First-principles data

Task: estimate the LDA result for an antiparallel CdI2-type PbBr2 bilayer, AbC AcB → AbC BaC interlayer sliding (stacking order: bottom → top, anions: uppercase) (remark: not checked against measurements).
Answer: monolayer C11^2D 15.6 N/m and monolayer C12^2D 4.2 N/m